DFT (PBE) gives the point defect Mn_Ni (site 1 of 2) in Pt2Ni3 (C2/m) (on 1 of 18 sublattice sites) an a-axis lattice constant of 8.278 Å, a lattice constant b of 3.744 Å, a c of 5.868 Å, a mean dopant-site bond length (CN = 12) of 2.649 Å and a relative change in volume per atom of 0.627 %. DFT (PBE) predicts that a (010)-oriented surface of FeNiB2 (Amm2) (thickness t = 5.8 Å) has a surface energy γ of 2.85 J/m2. DFT (PBEsol) gives a (110)-oriented surface of thortveitite-type indium disilicate (thickness t = 5.2 Å) a conduction band minimum below the vacuum level of 5.16 eV. PBE+D3(BJ) predicts that the point defect Br_S in ordered Hf0.5Ti0.5SSe (P-3m1) (12.5% Br doping) has an a-axis lattice constant of 3.562 Å, a c of 11.73 Å, a mean dopant-site bond length (CN = 3) of 2.696 Å and a relative change in volume per atom of 2.603 %. LAK gives the neutral point defect V_Sn in ordered Sn0.25Ge0.75 (Fmm2) (32-atom supercell) a density of states N(E) averaged over approximately E_F ± 0.4 eV of 0.198 states/eV per atom. DFT-LDA predicts that OsRu3B8 (Amm2) has an a-axis lattice constant of 4.609 Å, a lattice constant b of 5.668 Å and a c of 8.021 Å. DFT-LDA predicts that a 2D form of Ge2C3 (R3m) (2L) (remark: doubtful) has a workfunction of 4.74 eV. r2SCAN meta-GGA predicts that the neutral point defect C_i in Zr2InC MAX phase (32-atom supercell) has a density of states N(E) averaged over approximately E_F ± 0.4 eV of 0.374 states/eV per atom. DFT (PBEsol) gives the neutral point defect Cd_Ga in spinel cadmium gallate (Fd-3m) (28-atom supercell) a total spin magnetic moment of the cell of 0.998 μ_B and a largest on-site spin moment of 0.135 μ_B. DFT (PBEsol) predicts that the neutral point defect Al_Li in lithium aluminide (I4_1/amd) (32-atom supercell at -0.75% equibiaxial strain parallel to (001), Al-rich growth conditions) has an E_form of 0.70 eV. HSE06 hybrid DFT gives ScInAl2O6 (R3) a calculated energy band gap of 5.03 eV. MACE-MPA-0+D3(BJ) (machine-learned potential) predicts that the neutral point defect Li_i in TaSbO5 (Amm2) (28 atoms per supercell, pure elements as reference) has an E_form of -2.73 eV.